DFT results

Task: estimate the PET-MAD-S 1.6 (machine-learned potential) result for BaSr3 in Fm-3m.
Answer: formation energy per atom 0.00 eV atom⁻¹

Task: estimate the rev-vdW-DF2 result for orthorhombic LiInSe2 (remark: doubtful: it includes the strain energy of another functional's geometry).
Answer: formation energy per atom -0.85 eV atom⁻¹

Task: estimate the MACE-MPA-0 (machine-learned potential) result for LaYO3 (lanthanum yttrium oxide) in P3m1.
Answer: formation energy per atom -3.60 eV atom⁻¹

Q: What does DFT (LDA) give for rock salt TaC (remark: doubtful: it includes the strain energy of another functional's geometry)?
A: The formation energy per atom is -0.73 eV atom⁻¹.
As measured, it has a formation enthalpy of -34.3 kcal/mol, or -0.744 eV/atom (298 K).

Task: estimate the DFT-PBEsol result for Cs2HgS2 (cesium mercury sulfide) in Pbam.
Answer: formation energy per atom -0.90 eV atom⁻¹

Q: What does PBE+rVV10L give for HfZr2Se5Te in Cm (remark: doubtful: it includes the strain energy of another functional's geometry)?
A: The formation energy per atom is -1.25 eV atom⁻¹.

Q: What does PET-OMAD-S (machine-learned potential) give for Cd2Zn2Te3Se in R3m?
A: The formation energy per atom is -0.43 eV atom⁻¹.

Task: estimate the PET-OMat-S+D3(BJ) (machine-learned potential) result for Li2Sc2TeSe3 in R3m.
Answer: formation energy per atom -1.22 eV atom⁻¹

Task: estimate the rev-vdW-DF2 result for In2TeSe in Pmn21.
Answer: formation energy per atom -0.38 eV atom⁻¹

Q: What does DFT-PBEsol give for TeSe5 in C2?
A: The formation energy per atom is -0.01 eV atom⁻¹.

Q: What does DFT-PBEsol give for CsNa4Ba in P-6m2?
A: The formation energy per atom is 0.02 eV atom⁻¹.

Q: What does DFT-PBEsol give for Pd6Si2Ge in P-6?
A: The formation energy per atom is -0.71 eV atom⁻¹.

Task: estimate the SevenNet-0 (machine-learned potential) result for Cu2InGaO4 (copper indium gallium oxide) in P-3m1.
Answer: formation energy per atom -1.22 eV atom⁻¹

Task: estimate the DFT (LDA) result for SbI3Cl8 in P-1 (remark: doubtful: it includes the strain energy of another functional's geometry).
Answer: formation energy per atom -0.70 eV atom⁻¹

Task: estimate the DFT-PBEsol result for Hf4ZrTiN4 (hafnium zirconium titanium nitride) in Pm.
Answer: formation energy per atom -1.57 eV atom⁻¹

Task: estimate the DFT-r2SCAN result for zinc-blende SnC in F-43m (remark: doubtful: it includes the strain energy of another functional's geometry).
Answer: formation energy per atom 0.69 eV atom⁻¹

Q: What does RPBE give for WC-type VN (remark: doubtful: it includes the strain energy of another functional's geometry)?
A: The formation energy per atom is -0.93 eV atom⁻¹.
Measurements on VN (B1, Fm-3m) find a formation enthalpy of -217.3 kJ/mol.

Task: estimate the DFT-PBE result for Sc2AlGaO6 (scandium aluminum gallium oxide) in R3 (remark: doubtful: it includes the strain energy of another functional's geometry).
Answer: formation energy per atom -2.90 eV atom⁻¹

Q: What does PW91 give for LiCo2S2O2 in Cm?
A: The formation energy per atom is -0.97 eV atom⁻¹.

Q: What does r²SCAN+D4 give for gamma-GaSe in R3m (remark: doubtful: it includes the strain energy of another functional's geometry)?
A: The formation energy per atom is -0.68 eV atom⁻¹.
In experiments on GaSe (phase not stated), the formation enthalpy is -38.5 kcal/mol (298 K).

Task: estimate the DFT-r2SCAN result for Hf3WAl2C2 (hafnium tungsten aluminum carbide) in P3m1.
Answer: formation energy per atom -0.63 eV atom⁻¹

Task: estimate the DFT (LDA) result for MgCdZn3Se5 (magnesium cadmium zinc selenide) in Imm2 (remark: doubtful: it includes the strain energy of another functional's geometry).
Answer: formation energy per atom -0.73 eV atom⁻¹

Q: What does RPBE give for Mo2N in R-3m (remark: doubtful: it includes the strain energy of another functional's geometry)?
A: The formation energy per atom is -0.24 eV atom⁻¹.
When Mo2N (phase not stated) is measured, the formation enthalpy is -19.5 kcal/mol, or -0.2819 eV/atom (298 K).

Task: estimate the DFT-PBEsol result for intermetallic Ca2PtZn in Amm2 (remark: doubtful: it includes the strain energy of another functional's geometry).
Answer: formation energy per atom -0.58 eV atom⁻¹

Q: What does PET-OMat-S (machine-learned potential) give for Ta2NbC3 (tantalum niobium carbide) in Immm?
A: The formation energy per atom is -0.60 eV atom⁻¹.

Q: What does DFT (LDA) give for OsNi3B4 (osmium nickel boride) in Pm (remark: doubtful: it includes the strain energy of another functional's geometry)?
A: The formation energy per atom is -0.23 eV atom⁻¹.

Task: estimate the r²SCAN+D4 result for ordered In0.5Ga0.5Se in P63mc.
Answer: formation energy per atom -0.64 eV atom⁻¹

Q: What does PBE+D3(BJ) give for a sheet of SbP in Aem2 (1 layer)?
A: The formation energy per atom is 0.42 eV atom⁻¹.

Task: estimate the PET-OMat-S (machine-learned potential) result for CsRbTi4C2P2 in I4mm.
Answer: formation energy per atom -0.43 eV atom⁻¹

Task: estimate the r²SCAN+rVV10 result for intermetallic KPb2 in Fd-3m (remark: doubtful: it includes the strain energy of another functional's geometry).
Answer: formation energy per atom -0.23 eV atom⁻¹

Q: What does DFT-PBE give for SnGeSb2Te2Se3 in Cm?
A: The formation energy per atom is -0.20 eV atom⁻¹.

Task: estimate the DFT (LDA) result for a freestanding sheet of 3R-NbS2 in R3m (1L nanosheet) (remark: doubtful: it includes the strain energy of another functional's geometry).
Answer: formation energy per atom -1.18 eV atom⁻¹